The 24 In atoms in amorphous InGaZnO$_4$ (a-InGaZnO$_4$) (defect-free, melt-quenched sample 4) was studied in r2SCAN (remark: not checked against measurements; a learned potential made the glass), where its average initial-state In 1s binding energy shift of the 12 atoms coordinated by 5 O, relative to the average over all In atoms equals 0.04 eV and its average initial-state In 1s binding energy shift of the 10 atoms coordinated by 6 O, relative to the average over all In atoms equals -0.09 eV.